Computed values

According to PBEsol on r²SCAN geometries, Mo-site Ru in amorphous MoN (site-averaged) (remark: not checked against measurements; a learned potential made the glass; sites were chosen for an easy hop of the host's atom) has a vacancy-mediated migration barrier into an adjacent Mo vacancy of 1.20 eV.
At the RPBE on r²SCAN geometries level, Mo-site Ir in amorphous Mo$_2$C (site-averaged) (remark: not checked against measurements; a learned potential made the glass; sites were chosen for an easy hop of the host's atom) shows a vacancy-mediated migration barrier into an adjacent Mo vacancy of 0.78 eV.
According to RPBE on r²SCAN geometries, Mo-site Cu in amorphous MoN (site-averaged) (remark: not checked against measurements; a learned potential made the glass; other atoms move most in some hops; sites were chosen for an easy hop of the host's atom) has a vacancy-mediated migration barrier into an adjacent Mo vacancy of 0.34 eV.
At the PBEsol on r²SCAN geometries level, Mo-site Rh in amorphous MoN (site-averaged) (remark: not checked against measurements; a learned potential made the glass; sites were chosen for an easy hop of the host's atom) shows a vacancy-mediated migration barrier into an adjacent Mo vacancy of 0.86 eV.
According to PBEsol on r²SCAN geometries, Mo-site Ti in amorphous MoN (site-averaged) (remark: not checked against measurements; a learned potential made the glass; sites were chosen for an easy hop of the host's atom) has a vacancy-mediated migration barrier into an adjacent Mo vacancy of 1.02 eV.
According to RPBE on r²SCAN geometries, Mo-site Ta in amorphous MoN (site-averaged) (remark: not checked against measurements; a learned potential made the glass; sites were chosen for an easy hop of the host's atom) has a vacancy-mediated migration barrier into an adjacent Mo vacancy of 1.02 eV.
According to RPBE on r²SCAN geometries, Mo-site Ru in amorphous Mo$_2$C (site-averaged) (remark: not checked against measurements; a learned potential made the glass; sites were chosen for an easy hop of the host's atom) has a vacancy-mediated migration barrier into an adjacent Mo vacancy of 0.83 eV.